DFT results

Formula  Space group  System  Theory  Remark  Result  lab value
Si5GeSn4  I-4m2  neutral Sn vacancy (site 2 of 2), 30-atom cell  HSE06  doubtful: a label or description may not fit the structure that was computed  computed largest spacing between adjacent energy levels near the Fermi level 0.243 eV; computed HOMO-LUMO energy gap ΔE_HL 0.000 eV  -
Li2TeI6  -  neutral V_Te in a sheet, 63-atom cell  LDA  -  computed largest spacing between adjacent energy levels near the Fermi level 1.043 eV; computed HOMO-LUMO energy gap ΔE_HL 0.000 eV  -
lakargiite (calcium zirconium oxide)  -  Ta_Ca, 25% Ta  GAM  -  computed largest spacing between adjacent energy levels near the Fermi level 2.263 eV; computed HOMO-LUMO energy gap ΔE_HL 0.000 eV  -
wurtzite zinc sulphide  P6_3mc, No. 186  Hf_Zn, 1 in 18  r2SCAN  doubtful: the moment doesn't fit the electron count, so bands are partly filled on this k-mesh  computed largest spacing between adjacent energy levels near the Fermi level 2.711 eV; computed HOMO-LUMO energy gap ΔE_HL 0.000 eV  undoped ZnS (2H, P63mc): band gap 3.91 eV (2 K, gap at Gamma)
InSiTe3  P-31m, No. 162  Sn_Si, 1 in 6  evGW0@r2SCAN  -  computed largest spacing between adjacent energy levels near the Fermi level 0.965 eV; computed HOMO-LUMO energy gap ΔE_HL 0.965 eV  -
Ca2MnSnSe4  P2/m, No. 10  neutral O_i, 32-atom cell  LDA  -  computed largest spacing between adjacent energy levels near the Fermi level 0.561 eV; computed HOMO-LUMO energy gap ΔE_HL 0.042 eV  -
CsAgTeS3  P2_1/c, No. 14  Se_S (site 3 of 3), 1 in 12  HSE06  -  computed largest spacing between adjacent energy levels near the Fermi level 2.702 eV; computed HOMO-LUMO energy gap ΔE_HL 2.702 eV  undoped CsAgTeS3 (β-KAgTeS3 type): band gap 2.4 eV
CuGaBr4  I-4  Te substituting for Br, 1 in 20  HSE03  -  computed largest spacing between adjacent energy levels near the Fermi level 1.736 eV; computed HOMO-LUMO energy gap ΔE_HL 1.286 eV; net spin magnetic moment per cell 1 μB  -
monoclinic digallium triselenide  -  -  HSE06  -  computed largest spacing between adjacent energy levels near the Fermi level 2.115 eV; computed HOMO-LUMO energy gap ΔE_HL 2.115 eV  band gap 1.98 eV (β, 300 K, electrical)
Ga6AlAs7  R3, No. 146  neutral Ga_As (site 3 of 3), 42-atom cell  HSE06  -  computed largest spacing between adjacent energy levels near the Fermi level 1.086 eV; computed HOMO-LUMO energy gap ΔE_HL 0.000 eV  -
GaAl5N6  P3m1, No. 156  -  r2SCAN+D4  -  computed largest spacing between adjacent energy levels near the Fermi level 4.046 eV; computed HOMO-LUMO energy gap ΔE_HL 4.046 eV  -
PbPdF4  I4/mcm, No. 140  Cu_Pd, 1 in 4  PBEsol  doubtful  computed largest spacing between adjacent energy levels near the Fermi level 0.859 eV  -